First-principles data

Co3Cu2Al (C2/m, No. 12) by SevenNet-0 (machine-learned potential) -> bulk modulus 160 GPa
AuCuPdSn (Ama2, No. 40) by PET-OMat-S (machine-learned potential) -> bulk modulus 115 GPa